{"compound": "monoclinic TaP2 (tantalum diphosphide)", "space_group": "C2/m", "method": "PBEsol", "⟨dNN⟩ (Ta site, 11-fold coordination) [Å]": 2.736}